DFT results

According to r2SCAN+U, rhombohedral K2NaPu3O12 in R-3m has a net moment of 0.06 μB per atom.
At the r²SCAN level, tetragonal Sr5In4Al in P4/mmm shows a nearest neighbours (Sr–Al) of 3.45 Å and a nearest neighbours (Sr–In) of 3.50 Å.
According to HSE, orthorhombic BaCrF5 in P212121 has a computed band gap of 5.84 eV.
At the r²SCAN level, orthorhombic ErPt3Al5 in Pnma (remark: metallic, and in good metals electrons carry most of the heat) shows a bulk over shear modulus of 3.09, a longitudinal sound speed of 4.62 km/s, a transverse sound speed of 2.19 km/s, a mean sound speed of 2.47 km/s, a Debye temperature of 287 K and a minimum lattice thermal conductivity of 0.76 W/(m K).
At the r²SCAN level, NaGdFeH6 in F-43m shows a highest NQR line (H) of 0.048 MHz.
According to r²SCAN, hexagonal HfTi3 in P63/mmc has a permittivity at 633 nm (ε1) of 2.0 and a permittivity at 633 nm (ε2) of 27.
At the r²SCAN level, Nd2Rh3Ge5 in Ibam shows a mean Bader basin volume (Nd) of 19.2 Å³, a mean Bader basin volume (Rh) of 19.5 Å³ and a mean Bader basin volume (Ge) of 17.3 Å³.
According to r²SCAN, monoclinic Ni4AuGa in C2/m has a states at the Fermi level per eV per atom of its element (Ni 3d) of 1.23, a states at the Fermi level per eV per atom of its element (Au 5d) of 0.21, a states at the Fermi level per eV per atom of its element (Ga 4s) of 0.071 and a states at the Fermi level per eV per atom of its element (Ga 4p) of 0.20.